formula & system & method & remark & result \\
\hline
dissociation of adsorbed CH$_2$NH$_2$ into adsorbed CH$_2$ and NH$_2$ on the Si-terminated (112) surface of tetragonal MoSi$_2$ & - & harmonic transition-state theory on RPBE//rev-vdW-DF2 & - & log10 of the forward rate coefficient in s⁻¹ at 200 °C 1.9; log10 of the forward rate coefficient in s⁻¹ at 300 °C 3.9; log10 of the forward rate coefficient in s⁻¹ at 400 °C 5.3; log10 k$_b$ (s⁻¹ per site, unit coverages) at 300 °C -4.5 \\
α-cristobalite SiO$_2$(101) with 4.9 Q³ silanols/nm² & O atom (in C2H8HfInO3; bonded to H and Hf; accepting an H bond from O) of the adsorbed product of the step Hf-O-H* + InMe3 → Hf-O-InMe2* + CH4 (earlier: HfCl4 binds at O-H and loses Cl as HCl, then H2O replaces the grafted group's Cl with OH, releasing HCl (three times)), at a coverage of 0.61/nm² & HSE06 ΔSCF on r2SCAN+rVV10 geometries & not checked against measurements; the product may have lower forms & ΔBE(O 1s) vs. gas-phase H$_2$O (reference O bonded to 2 H) -2.24 eV \\
amorphous In-Ga-Zn oxide (In:Ga:Zn = 3:1:2) & O atom (bonded to 2 In and 1 Ga at 1.85 to 2.20 Å), defect-free, quenched sample 3 & LAK on r2SCAN geometries & such values missed their lab check; a learned potential made the glass & ¹⁷O C_Q 4.61 MHz \\
gaseous FeF(CO) & name: carbonylfluoroiron & ωB97M-V//ωB97X-D3(BJ) & spin-contaminated & Fe 3d character of the excess-electron orbital in the relaxed anion 49 %; Fe 4s character of the excess-electron orbital in the relaxed anion 48 %; r$_{rms}$ of the extra electron's orbital in the relaxed anion 1.6 Å \\
the reaction H2* + Cl* → HCl* + H* on Rh(111) & - & RPBE//rev-vdW-DF2 & only an estimate, as no saddle converged & activation barrier with respect to the separately adsorbed reactants 1.15 eV \\
substitutional Mn at a lattice site 0.7 Å below the stepped Mo(321) surface & - & r2SCAN+rVV10 on rescaled rev-vdW-DF2 geometries & the same calculation in rev-vdW-DF2 missed its lab check on pure metals; reference state: its moment differs between functionals, so its structure may too & segregation energy ΔE$_{seg}$ referenced to a like site 4.0 Å beneath the surface (negative values favour this site) -0.53 eV \\
amorphous In$_2$O$_3$ (a-In$_2$O$_3$) & In atom (with a share of the trapped electrons; neighbours O at 2.12, 2.19, 2.21 and 2.30 Å; nearest metal In at 2.99 Å; 3.92 Å from the defect) at interstitial H (charge -1; as a hydroxyl; nearest metals In at 2.6 Å, In at 2.7 Å, In at 2.7 Å, In at 3.2 Å and In at 3.2 Å) & r2SCAN ΔSCF & not checked against measurements; a learned potential made the glass; it may ionize in a larger cell; metals trap two of the electrons, and in HSE06 such forms are almost never as stable as charge +1; includes a lasting rearrangement of the glass; without the cell's charged background, about 0.2 eV higher per unit of positive charge & core-electron binding energy shift ΔCEBE of In 3d from the In mean in the defect-free film -0.54 eV \\
SiH2Cl2 adsorbed on Si-terminated NbSi2(10-12) & - & rev-vdW-DF2 & this method missed its lab check on binding energies; some starts fell apart, so it may be short-lived & Gibbs free energy change on adsorption (harmonic) at 200 °C and 10 Pa 0.30 eV; Gibbs free energy change on adsorption (harmonic) at 300 °C and 10 Pa 0.55 eV; Gibbs free energy change on adsorption (harmonic) at 400 °C and 10 Pa 0.81 eV \\